Relaxed structures from a DFT study of an O vacancy in amorphous In-Zn oxide (In:Zn = 1:2)

They can include metastable forms and reference structures, such as a clean host or a free molecule. Learned potentials proposed many of the starting structures, and made any amorphous part.

A periodic cell (In24O83Zn48, charge +2), relaxed in r2SCAN:
155
Lattice="12.459 0 0 0 12.459 0 0 0 12.459" pbc="T T T"
Zn 2.696 1.679 0.102
In 12.269 6.814 0.145
O 8.037 12.367 0.101
Zn 8.151 2.04 0.211
In 5.299 3.614 0.192
Zn 11.798 1.94 0.348
Zn 1.608 4.095 0.304
Zn 1.7 10.802 0.367
O 9.94 2.82 0.718
Zn 4.838 9.427 0.72
O 8.258 6.849 0.794
Zn 8.233 8.985 0.84
O 7.303 3.727 0.917
In 9.189 4.854 0.954
Zn 11.575 9.518 0.994
O 5.308 11.277 1.126
In 9.889 12.233 1.073
O 11.222 5.41 1.234
O 0.023 11.17 1.271
O 1.527 2.391 1.433
In 6.154 6.795 1.501
O 2.993 9.858 1.484
O 9.663 10.151 1.479
Zn 6.621 0.306 1.577
O 0.268 8.07 1.842
O 6.481 8.836 1.786
O 3.898 6.998 1.907
O 11.348 0.994 2.012
Zn 2.245 8.21 2.236
O 4.907 3.736 2.412
O 8.406 0.998 2.504
In 3.926 11.421 2.72
In 10.128 2.543 2.85
Zn 3.661 5.238 2.809
Zn 6.904 4.098 2.858
Zn 12.035 5.217 2.93
O 1.666 5 2.956
O 8.97 4.395 3.114
In 0.079 12.027 3.132
O 5.421 0.528 3.175
O 6.84 6.05 3.306
In 1.346 2.901 3.405
Zn 9.424 10.043 3.381
Zn 11.72 8.207 3.638
Zn 6.423 9.302 3.644
O 11.812 3.46 3.762
Zn 8.691 6.483 3.808
O 2.19 11.587 3.893
O 10.309 11.739 3.906
In 4.934 2.329 4.116
O 9.617 8.2 4.076
O 12.258 10.015 4.134
O 2.209 8.163 4.225
O 4.771 10.294 4.24
O 12.078 6.486 4.426
In 8.598 0.309 4.473
O 0.625 1.127 4.501
Zn 1.717 6.237 4.525
O 7.761 10.486 4.488
O 3.926 5.658 4.71
O 2.942 2.752 4.763
Zn 3.984 8.446 4.828
Zn 1.569 9.923 4.925
O 9.639 2.142 4.988
O 6.558 3.502 4.957
Zn 5.792 6.087 4.977
Zn 8.555 3.789 5.12
O 5.871 8.059 5.051
Zn 2.466 0.62 5.252
Zn 11.277 11.017 5.459
In 5.822 11.665 5.463
O 8.949 5.664 5.603
O 4.563 0.884 5.693
Zn 8.709 9.1 5.743
In 11.666 2.007 5.816
Zn 3.341 4.369 6.011
In 10.998 5.922 6.129
O 7.485 0.294 6.171
O 1.75 5.592 6.432
O 11.441 3.944 6.65
O 10.131 10.039 6.678
O 11.519 12.456 6.718
O 3.597 8.476 6.847
O 1.162 9.67 6.849
O 6.13 5.971 6.942
Zn 6.108 3.998 6.953
O 2.584 12.261 7.09
In 5.7 8.377 7.157
O 5.359 10.606 7.233
Zn 0.879 4.12 7.347
O 11.951 7.394 7.326
In 1.719 7.572 7.269
O 7.853 8.308 7.259
O 0.805 2.155 7.372
Zn 3.187 10.395 7.442
O 4.299 3.496 7.489
In 8.094 6.23 7.597
Zn 11.781 9.35 7.573
Zn 0.758 0.125 7.652
In 4.064 1.353 7.665
Zn 7.669 1.57 7.667
O 7.876 3.609 7.892
Zn 10.048 3.561 8.049
In 9.846 11.643 8.047
O 9.955 5.551 8.148
O 9.435 1.167 8.331
O 5.993 1.028 8.59
Zn 6.309 11.533 8.652
Zn 11.204 6.749 9.058
O 1.618 4.235 9.184
O 5.911 8.521 9.232
Zn 8.008 9.029 9.17
O 11.321 10.551 9.174
O 8.141 10.991 9.161
O 1.465 7.694 9.299
O 3.187 1.702 9.53
O 9.759 8.046 9.517
O 3.1 10.537 9.457
O 0.748 0.322 9.633
In 0.648 2.411 9.608
O 11.011 2.954 9.598
In 3.715 3.807 9.719
O 7.407 6.201 9.766
O 3.684 5.873 10.01
Zn 1.711 9.35 10.05
Zn 2.628 12.342 10.044
In 7.767 4.138 10.076
Zn 9.872 1.448 10.246
Zn 1.623 5.971 10.187
Zn 4.712 9.711 10.228
Zn 6.189 1.614 10.446
O 5.742 3.598 10.424
In 5.469 6.79 10.368
Zn 10.99 9.234 10.507
O 12.038 6.025 10.611
O 5.738 11.341 10.587
O 8.118 2.181 10.71
Zn 12.083 11.682 10.743
Zn 11.195 4.307 10.997
In 8.918 7.134 11.216
Zn 7.635 11.061 11.184
O 9.356 5.018 11.272
O 7.916 9.105 11.382
O 0.571 10.063 11.363
O 10.839 0.407 11.624
O 0.266 3.124 11.629
O 4.422 8.34 11.641
O 3.311 3.394 11.933
Zn 4.764 12.236 11.995
O 10.786 8.258 12.124
O 2.791 12.333 12.05
O 5.381 5.786 12.332
O 1.733 5.985 12.291
O 5.678 1.48 12.395
Zn 3.514 6.676 12.421

A periodic cell (In24O83Zn48, charge +2), relaxed in HSE06:
155
Lattice="12.459 0 0 0 12.459 0 0 0 12.459" pbc="T T T"
Zn 2.711 1.682 0.131
O 8.031 12.374 0.093
Zn 8.13 2.05 0.196
In 5.3 3.62 0.186
In 12.257 6.809 0.152
Zn 11.774 1.926 0.34
Zn 1.598 4.083 0.268
Zn 1.724 10.82 0.374
O 9.924 2.816 0.725
Zn 4.84 9.41 0.737
O 8.262 6.837 0.792
Zn 8.251 8.973 0.849
O 7.295 3.737 0.911
In 9.184 4.845 0.954
Zn 11.601 9.534 0.986
O 5.315 11.263 1.142
In 9.862 12.241 1.064
O 11.208 5.417 1.238
O 0.06 11.175 1.292
O 1.518 2.399 1.431
In 6.16 6.79 1.494
O 3.006 9.86 1.497
O 9.672 10.169 1.479
Zn 6.611 0.304 1.587
O 0.267 8.066 1.838
O 6.49 8.817 1.795
O 3.903 6.99 1.896
O 11.319 0.975 2.007
Zn 2.247 8.212 2.237
O 4.903 3.736 2.402
O 8.394 0.98 2.511
In 3.931 11.417 2.728
In 10.128 2.535 2.842
Zn 3.657 5.238 2.815
Zn 6.894 4.101 2.85
Zn 12.039 5.209 2.932
O 1.664 4.992 2.981
O 5.362 0.556 3.137
O 8.967 4.379 3.102
In 0.068 12.031 3.135
O 6.842 6.055 3.296
In 1.341 2.897 3.397
Zn 9.432 10.06 3.381
Zn 11.719 8.207 3.636
O 11.811 3.443 3.735
Zn 6.425 9.31 3.651
Zn 8.688 6.492 3.81
O 2.192 11.593 3.887
O 10.309 11.751 3.928
In 4.926 2.331 4.105
O 9.615 8.212 4.069
O 12.245 10.026 4.138
O 2.214 8.164 4.225
O 4.785 10.314 4.251
O 12.067 6.484 4.43
In 8.607 0.318 4.472
O 0.613 1.127 4.494
Zn 1.711 6.238 4.535
O 7.768 10.483 4.49
O 2.939 2.74 4.743
O 3.933 5.652 4.71
Zn 3.982 8.459 4.844
O 6.554 3.489 4.942
Zn 1.556 9.92 4.911
O 9.651 2.143 4.978
Zn 5.79 6.099 4.97
Zn 8.554 3.794 5.089
O 5.867 8.067 5.062
Zn 2.472 0.619 5.241
Zn 11.274 11.033 5.472
In 5.82 11.667 5.484
O 8.962 5.667 5.595
O 4.577 0.887 5.686
Zn 8.712 9.115 5.747
In 11.666 2.005 5.815
Zn 3.347 4.365 6.004
O 7.474 0.309 6.136
In 10.997 5.928 6.127
O 1.762 5.602 6.444
O 11.435 3.952 6.635
O 11.53 0.006 6.73
O 10.146 10.036 6.69
O 1.17 9.654 6.843
Zn 6.121 3.993 6.944
O 6.15 5.96 6.929
O 3.603 8.481 6.856
O 2.595 12.279 7.087
In 5.701 8.393 7.156
O 5.372 10.607 7.24
O 11.962 7.377 7.331
In 1.733 7.575 7.28
O 7.847 8.305 7.256
O 0.774 2.175 7.38
Zn 0.871 4.137 7.352
O 4.308 3.49 7.478
Zn 3.178 10.404 7.459
In 8.089 6.24 7.586
Zn 11.795 9.334 7.57
Zn 0.773 0.157 7.657
In 4.098 1.353 7.653
Zn 7.695 1.548 7.667
O 7.888 3.594 7.9
Zn 10.038 3.592 8.036
O 9.94 5.572 8.126
In 9.866 11.609 8.07
O 9.437 1.107 8.349
O 6.015 1.018 8.579
Zn 6.323 11.529 8.667
Zn 11.192 6.743 9.058
O 1.613 4.215 9.196
O 5.896 8.498 9.224
Zn 7.997 9.009 9.178
O 11.335 10.535 9.188
O 8.151 10.965 9.163
O 1.484 7.694 9.298
O 3.268 1.687 9.521
O 9.75 8.031 9.538
O 3.091 10.539 9.466
O 0.762 0.359 9.643
In 0.593 2.43 9.602
O 10.979 2.971 9.589
In 3.709 3.79 9.72
O 7.396 6.2 9.764
O 3.691 5.849 10.018
In 7.753 4.146 10.07
Zn 1.703 9.35 10.061
Zn 2.641 12.362 10.052
Zn 9.852 1.451 10.246
Zn 1.622 5.969 10.191
Zn 4.706 9.699 10.225
Zn 6.176 1.636 10.43
O 5.737 3.613 10.421
In 5.46 6.78 10.366
Zn 10.967 9.228 10.519
O 12.03 6.029 10.617
O 5.736 11.324 10.59
O 8.108 2.202 10.7
Zn 12.101 11.692 10.736
Zn 11.175 4.318 10.999
In 8.906 7.125 11.224
Zn 7.629 11.046 11.186
O 9.333 5.02 11.275
O 7.928 9.094 11.395
O 0.58 10.08 11.377
O 10.83 0.397 11.619
O 0.238 3.117 11.62
O 4.43 8.332 11.64
O 3.317 3.392 11.933
Zn 4.791 12.229 12.013
O 10.794 8.259 12.137
O 2.817 12.344 12.055
O 5.393 5.788 12.331
O 1.72 5.988 12.292
O 5.679 1.492 12.384
Zn 3.517 6.664 12.417
